First-principles data

Formula, Space group, Case, Theory, Remark, Electric dipole moment of one repeat length of step (positive for work function change ΔΦ < 0) [D]
MoSi2, -, "step along [1-11] on the (110) surface, C11b structure, unreconstructed, one layer high, from the vicinal (4 3 -1) surface with terraces 13.7 Å wide, third lowest-energy edge termination in PBEsol at midway chemical potentials, whose least coordinated atom is Mo with 5 neighbours, with 1 fewer Si atom per period than the crystal and its terraces would have", PBEsol, such dipoles came out smaller than the few measured ones, 0.460
Mo, Im-3m, "step running along the [1-10] direction on the (110) facet, one atomic layer in height, derived from (7 7 -2) without reconstruction, steps separated by terraces of width 10.9 Å", r2SCAN+rVV10 on rescaled PBEsol geometries, such dipoles came out smaller than the few measured ones, 0.385
CoSi2, -, "A-type step on the (111) surface, fluorite structure, unreconstructed, terraces terminated by a complete Si-Co-Si trilayer, single-layer step, from vicinal (112) with terrace width 8.7 Å, third most stable edge termination in PBEsol at mid-range chemical potentials, lowest-coordinated atom 4-fold Co, Si deficit of 1 per period relative to bulk plus terraces", PBEsol, such dipoles came out smaller than the few measured ones, 0.597
Cu, Fm-3m, "step running along the [011] direction on the (100) facet, one atomic layer in height, derived from (5 -1 1) without reconstruction, steps separated by terraces of width 6.3 Å", PBEsol, "rough, as it depends on the slab's thickness; such dipoles came out smaller than the few measured ones", 0.030
WSi2, -, "step running along the [1-11] direction on the (110) facet, C11b structure, unreconstructed, one layer high, from the vicinal (3 2 -1) surface with terraces 9.8 Å wide, lowest-energy edge termination in PBEsol at midway chemical potentials, whose least coordinated atom is Si with 5 neighbours, stoichiometric", r2SCAN+rVV10 on rescaled PBEsol geometries, such dipoles came out smaller than the few measured ones, -0.265
NiSi2, -, "A-type step on the (111) surface, fluorite phase, stoichiometric step one trilayer high, modelled on the unreconstructed (112) vicinal surface with 8.8 Å wide terraces capped by a full Si–Ni–Si trilayer, edge termination favoured by PBEsol at midpoint chemical potentials, minimum coordination 5 at Si", r2SCAN+rVV10 on rescaled PBEsol geometries, such dipoles came out smaller than the few measured ones, -0.272
Ir, Fm-3m, "non-close-packed step running along [11-2] on the (111) surface, one atomic layer in height, derived from (243) without reconstruction, steps separated by terraces of width 8.1 Å", RPBE on rescaled PBEsol geometries, such dipoles came out smaller than the few measured ones, 0.348
ScAl3, -, "non-close-packed step running along [11-2] on the (111) surface, L12 structure, unreconstructed, one layer high, from the vicinal (243) surface with terraces 8.6 Å wide, second lowest-energy edge termination in PBEsol at midway chemical potentials, whose least coordinated atom is Al with 6 neighbours, with 0.33 fewer Sc atoms per period than the crystal and its terraces would have", LDA on rescaled PBEsol geometries, such dipoles came out smaller than the few measured ones, 0.026
Pb, Fm-3m, "type-B ledge (close-packed, with a triangular microfacet as its riser) on the (111)-oriented surface, one atomic layer in height, derived from (332) without reconstruction, steps separated by terraces of width 16.1 Å", r2SCAN+rVV10 on rescaled PBEsol geometries, "rough, as it depends on the slab's thickness; such dipoles came out smaller than the few measured ones", -0.004
Al, Fm-3m, "open step along [11-2] on the (111) surface, unreconstructed, one layer high, from the vicinal (132) surface with terraces 5.7 Å wide", LDA on rescaled PBEsol geometries, "rough, as it depends on the slab's thickness; such dipoles came out smaller than the few measured ones", -0.065
TiN, Fm-3m, "A step, running along a close-packed direction and exposing a square microfacet, on N-terminated (111) terraces, single-height step on vicinal (113) with 4.3 Å wide terraces, no reconstruction, PBEsol lowest-energy edge at midpoint chemical potentials, minimum coordination number 3 at N, N-deficient by 0.33 atoms per repeat unit with respect to the bulk and terraces", r2SCAN+rVV10 on rescaled PBEsol geometries, such dipoles came out smaller than the few measured ones, 1.060
W, Im-3m, "step running along the [1-10] direction on the (110) facet, one atomic layer in height, derived from (7 7 -2) without reconstruction, steps separated by terraces of width 11.1 Å", RPBE on rescaled PBEsol geometries, such dipoles came out smaller than the few measured ones, 0.381